{"compound": "monoclinic Ga2O3", "system": "complex formed by Li substituting for Ga and Zr substituting for Ga, charge 0, spin 1/2, on the Ga site with 4 O at a mean 1.84 Å and the Ga site with 6 O at a mean 2.00 Å, about C1 symmetry, nucleus: Ga with 4 O at 1.81 to 1.89 Å, 1.89 Å from the atom with the most spin", "method": "PBEsol on HSE06 geometries", "⁶⁹Ga quadrupolar coupling constant C_Q [MHz]": -20.4, "atomic spin population (Voronoi partitioning) [electrons]": -0.004}
{"compound": "GaN", "system": "complex formed by Sn substituting for Ga and the N vacancy, charge +1, spin 1/2, about C1 symmetry, nucleus: Ga with 3 N at 1.90 to 1.93 Å, 3.24 Å from the atom with the most spin", "method": "PBEsol on HSE06 geometries", "⁶⁹Ga quadrupolar coupling constant C_Q [MHz]": 57.4, "atomic spin population (Voronoi partitioning) [electrons]": 0.122}
{"compound": "InGaZnO4", "space_group": "P2/m", "system": "W on Ga's site, Ga and Zn ordered in rows, charge +1, spin 1, about Cs symmetry, nucleus: Ga with 5 O at 1.86 to 2.17 Å, 3.36 Å from the atom with the most spin, mean of 2 alike", "method": "DFT-HSE06", "remark": "the sign means little, as η is near 1", "⁶⁹Ga quadrupolar coupling constant C_Q [MHz]": -14.1, "η": 0.96}
{"compound": "MgO", "system": "complex formed by Ga substituting for Mg and N substituting for O, charge -1, spin 1/2, about C4v symmetry, nucleus: Ga with 1 N at 1.90 Å and 4 O at 2.22 Å, part of the defect and with the most spin", "method": "DD-PBE0 on HSE06 geometries", "remark": "this charge is never the stable one", "⁶⁹Ga quadrupolar coupling constant C_Q [MHz]": -68.1, "atomic spin population (Voronoi partitioning) [electrons]": 0.422}